Formula & Space group & Functional & Remark & Theoretical E$_{gap}$ [eV] \\
\hline
CaIrSiN & P4/nmm & HSE06 & - & 0.00 \\
Ba$_2$BeO$_3$ & Cmce & HSE06 & - & 4.31 \\
C17H12N2 & P-1 & r²SCAN+rVV10 & - & 2.90 \\
Cs$_2$NaCoH$_6$ & P$\bar{3}$m1 & HSE06 & - & 4.21 \\
Sr$_3$Zn$_2$Al$_7$ & R$\bar{3}$m & r2SCAN & - & 0.00 \\
Ba$_4$Tb$_2$Cd$_3$S$_{10}$ & Cmc2$_1$ & HSE06 & 4f levels left out & 2.70 \\
Ca$_4$Pd$_2$N & I4/mmm & r2SCAN & - & 0.00 \\
Ca$_6$Co$_5$O$_{15}$ & C2 & HSE06 & - & 2.57 \\
BaAg$_2$MgF$_6$ & P2$_1$/c & HSE06 & - & 4.16 \\
LaCr$_2$C$_2$ & Fddd & r2SCAN & - & 0.00 \\
La$_3$Zn$_2$As$_6$ & C2/m & HSE06 & - & 0.00 \\
Tl$_2$PuBr$_6$ & P$\bar{3}$1m & HSE06 & - & 1.36 \\
RbNiRhCl$_6$ & P312 & r²SCAN+U+rVV10 & - & 2.25 \\
BaSeS$_2$ & C2/c & HSE06 & - & 1.61 \\
MnCu$_2$Au$_2$ & C2/m & r2SCAN & - & 0.00 \\
NaHfCl$_{14}$ & P1 & HSE06 & - & 1.28 \\
Tl$_2$HgTcCl$_8$ & P$\bar{1}$ & r²SCAN+rVV10 & - & 1.85 \\
Rb$_2$TlNpF$_8$ & I$\bar{4}$m2 & HSE06 & - & 2.33 \\
CoV$_3$(PO$_4$)$_4$ & P1 & HSE06 & - & 1.55 \\
Cs$_2$OsCl$_2$F$_4$ & Fmmm & HSE06 & - & 1.98 \\
VMoN$_2$ & P6$_3$/mmc & HSE06 & - & 0.00 \\
C$_{14}$H$_{14}$CoO$_7$ & C2/c & HSE06 & - & 3.64 \\
NaSbBr2Cl4 & P42/m & r²SCAN+rVV10 & - & 1.98 \\
Nb2Co2Ni & Immm & r2SCAN & - & 0.00 \\